DFT results

crystal, symmetry, functional, density of electronic states g(E) within roughly 0.4 eV on either side of the Fermi level [states/eV per atom]
Pd₂NiNb₃Ti₆, Cmmm, DFT (r2SCAN), 0.991